Simulation summary

DFT (LDA) run on ScGe2SbTe5 in P3m1 finished: heat of formation = -0.41 eV/atom